Q: What does rev-vdW-DF2//r2SCAN+rVV10 give for the reaction 1/2 H2(g) → H(surface) on initially bare CoSi2(111), ending in a Si-Co-Si trilayer, after adsorbing 0.9 H per nm² (cell area 1.10 nm²) (remark: not checked against measurements)?
A: The coverage-averaged reaction energy, 0 → this coverage is -0.48 eV.

Q: What does HSE06 ΔSCF on r2SCAN geometries give for a-InGaO (In:Ga = 3:1) (quenched structure 2, no defects) (remark: such values missed their lab check; a learned potential made the glass)?
A: The change in the mean O 1s − In 3d binding energy difference relative to crystalline In₂O₃ is -0.02 eV and the Δ[EB(O 1s) − EB(Ga 2p)] (mean binding energies, relative to crystalline β-Ga₂O₃) is -0.46 eV.

Q: What does DFT-PBEsol give for w-Al₀.₈₃Sc₀.₁₇N:Y with Y at 16.7% of cation sites (zero stress, one Al₃₂Sc₈Y₈N₄₈ SQS supercell, coherent switching path through the planar layered-hexagonal structure)?
A: The ferroelectric polarization Ps along c, half of the total reversal 2P_s is 106.1 μC/cm².

Q: What does hybrid DFT (HSE06) give for oxygen vacancy near the a-ZrO₂/a-Al₂O₃ interface (interface 2, depth 0.3 Å into a-Al₂O₃, CN(Al) = 1, CN(Zr) = 2, Fermi energy at the a-ZrO₂ VBM, molecular O₂ as reference) (remark: one site in one model; not checked against measurements)?
A: The E^f (q = +1) is 2.61 eV and the E^f (q = 0) is 6.09 eV.

Q: What does transition-state theory on optB88-vdW//r2SCAN+rVV10 give for the reaction O-H* + Ru(acac)3 → O-Ru(acac)2* + Hacac (Ru(acac)3 = tris(acetylacetonato)ruthenium) at a full inhibitor layer of acetic acid (bound by AcOH + OH* → C2H3O2* + H2O; 3.4 per nm²) on amorphous SiO₂ film surface with an areal OH density of 4.1/nm² (at a gas pressure of 10 Pa, in a 1.45 nm² simulation cell) (remark: not checked against measurements; an unconfirmed saddle; one patch of a glass that a learned potential made; the slab has a lower form; with estimated vibrations)?
A: The log10 of the backward rate constant (s⁻¹) at 250 °C is 7.6 and the decadic logarithm of the reaction probability per incident molecule at 250 °C is -17.1.

Q: What does r2SCAN ΔSCF on r2SCAN+rVV10 geometries give for an N atom (in C9H17HfN2; bonded to 2 C and Hf, and to Hf of the surface; one of 2 alike) of the adsorbed product of the step O-H* + HfCp(NMe2)3 → O-Hf(C5H5)(NMe2)2* + HNMe2 on hydroxylated m-HfO₂(1̄11) with terminal and bridging OH coverages of 2.3 and 2.3 nm⁻² (adsorbed at an areal density of 0.76/nm²) (remark: its lab check passed, but had no case like this; the product may have lower forms)?
A: The N 1s binding energy (referenced to the vacuum level of the adsorbate-free surface, calibrated to one measured line) is 403.07 eV.

Task: estimate the DFT (r2SCAN) result for an O atom (bonded to 1 Ga and 3 Zn; 3.74 Å from the defect) at interstitial H (charge -1; as a hydroxyl; nearest metals Ga at 2.4 Å, Ga at 2.7 Å, In at 2.7 Å, Ga at 2.8 Å and Ga at 3.1 Å) in In-Ga-Zn oxide (amorphous, 2:1:1 metal atomic ratio) (remark: such values missed their lab check; a learned potential made the glass; the structure isn't a minimum in HSE06; it may ionize in a larger cell; metals trap two of the electrons, and in HSE06 such forms are almost never as stable as charge +1).
Answer: oxygen-17 quadrupolar coupling C_Q -2.88 MHz and quadrupolar asymmetry parameter ηQ 0.19

Q: What does RPBE ΔSCF on r2SCAN+rVV10 geometries give for a surface W atom (bonded to 10 W, and to Cl of the adsorbate; level with the adsorbate-free surface's top heavy atom; one of 6 alike) beside intact adsorbed MoCl5 on clean W(110) (adsorbed at an areal density of 0.88/nm²) (remark: its lab check passed, but had no case like this; may be in another magnetic state; at best metastable, as a reacted form is lower)?
A: The W 4f7/2 core-level binding energy (CLBE, Fermi-level reference, aligned to one measured peak) is 31.23 eV and the W 4f7/2 chemical shift referenced to the substrate's own W 4f7/2 line is -0.16 eV.

Task: estimate the HSE06 (partly with r2SCAN force constants) + T-matrix and Boltzmann transport result for C-site Mg in zinc blende SiC (1×10²⁰ cm⁻³ defects in the +4 charge state, Mg displaced on relaxation into an interstitial–vacancy-like pair, without phonon–carrier scattering) (remark: the same calculation in r2SCAN missed its lab check on dopants that give free carriers; from a small supercell, whose images affect the defect strongly).
Answer: mean phonon-defect scattering rate at 2 THz (mass perturbation only) 0.013 ns⁻¹, mean phonon-defect scattering rate at 3 THz (mass perturbation only) 0.070 ns⁻¹, mean phonon-defect scattering rate at 4 THz (mass perturbation only) 0.25 ns⁻¹, mean phonon-defect scattering rate at 6 THz (mass perturbation only) 1.7 ns⁻¹, mean phonon-defect scattering rate at 8 THz (mass perturbation only) 9.1 ns⁻¹ and mean phonon-defect scattering rate at 12 THz (mass perturbation only) 7.7 ns⁻¹

Task: estimate the transition-state theory on rev-vdW-DF2//r2SCAN+rVV10 result for the reaction [C4H9S]* + Ru(EtCp)2 → EtCp* + [C4H9S]Ru(EtCp) (Ru(EtCp)2 = bis(ethylcyclopentadienyl)ruthenium) at a full inhibitor layer of butanethiol (bound by BuSH → C4H9S* + ½ H2; 5.7 per nm²) on clean Ru(0001) (at a gas pressure of 10 Pa, in a 1.57 nm² simulation cell) (remark: not checked against measurements; from a constrained structure, not a true saddle; with estimated vibrations).
Answer: common logarithm of the forward reaction rate coefficient (per second, from the adsorbed state) at 250 °C -69.2

Task: estimate the DFT (r2SCAN) result for a Zn atom (neighbours O at 1.92 and 2.00 Å; H at 1.62 and 1.67 Å; nearest metal Ga at 3.01 Å; 1.62 Å from the defect) at an O vacancy holding two H (charge +1; as two H on metals; the missing O was bonded to 1 Ga and 2 Zn; nearest metals Zn at 1.7 Å, Zn at 2.6 Å, Ga at 3.5 Å, Zn at 3.5 Å and Zn at 3.5 Å) in amorphous InGaZnO4 (remark: a learned potential made the glass; this form is never the stable one in HSE06).
Answer: integrated s spin density within the atom's PAW sphere -0.017 electrons, atomic p spin population (PAW sphere) 0.044 electrons and l = 2 spin population in the atom's PAW augmentation sphere 0.054 electrons

Task: estimate the PBE0-D3(BJ)//ωB97X-D3(BJ) result for gaseous WH2F⁺ (triplet, cation of: fluorodihydridotungsten) (remark: the singlet is spin-contaminated, so the true gap is probably about twice this).
Answer: electronic energy difference (singlet minus triplet) 0.40 eV